We ran PET-OMat-S (machine-learned potential) on intermetallic Ti5NbAl6 (Immm) and found that its bulk modulus is 117 GPa. We ran MACE-MPA-0 (machine-learned potential) on the potassium bismuth selenide KBiSe2 (R3m) and found that its bulk modulus is 31 GPa. When intermetallic CaAgGa4 (C2/m) is calculated with PET-OMAD-S (machine-learned potential), the bulk modulus is 60 GPa. When CdHg4Se2Te3 (R3m) is calculated with DFT-PBEsol, the bulk modulus is 45 GPa. We ran DFT-PBEsol on Ni5Ga6 (Immm) and found that its bulk modulus is 158 GPa. We ran r2SCAN+D3(BJ) on ordered WS1.5Te0.5 (R3m) and found that its bulk modulus is 58 GPa. We ran hybrid DFT (HSE06) on La3CBi (Pm-3m) and found that its bulk modulus is 65 GPa. When HAlTeO5 (C2/c) is calculated with DFT-PBEsol, the bulk modulus is 65 GPa. When MnFeCo6Ni6 (P-6) is calculated with MEAM (force field), the bulk modulus is 193 GPa. We ran DFT-PBEsol on the manganese aluminum gallium germanide Mn4AlGa3Ge4 (I4mm) and found that its bulk modulus is 136 GPa. We ran DFT-PBEsol on Sr6AlInO2 (Fm-3m) and found that its bulk modulus is 43 GPa. We ran DFT-PBEsol on the hafnium tantalum carbide Hf2Ta2C3 (C2/m) and found that its bulk modulus is 233 GPa. We ran PET-OMat-S (machine-learned potential) on the cadmium indium tin arsenide CdIn2SnAs4 (I-42m) and found that its bulk modulus is 46 GPa. We ran DFT-PBEsol on the cobalt zirconium germanide Co2ZrGe2 (Fmmm) and found that its bulk modulus is 179 GPa. We ran PET-OMAD-S (machine-learned potential) on intermetallic MoW3Ru10Cu2 (Imm2) and found that its bulk modulus is 292 GPa. We ran DFT-PBEsol on Os4SiGe3 (R3) and found that its bulk modulus is 213 GPa.